First-principles data

1. a-HfO₂ (6.7 OH/nm²), trichloro(cyclopentadienyl)hafnium adsorbed on a full inhibitor layer of butanethiol (bound by BuSH + OH* → C4H9S* + H2O; 3.3 per nm²), less one molecule per cell,, surface cell area 1.19 nm²: r2SCAN+rVV10 (remark: one patch of a glass that a learned potential made) shortest adsorbate–surface Cl–Hf distance (Cl of the adsorbate, Hf of the surface) 2.77 angstrom, shortest adsorbate–surface Hf–O distance (Hf of the adsorbate, O of the surface) 2.06 angstrom, vertical distance of the precursor's Hf above the undisturbed layer's highest heavy atom -0.2 angstrom, adsorbate net charge from Bader analysis -0.07 e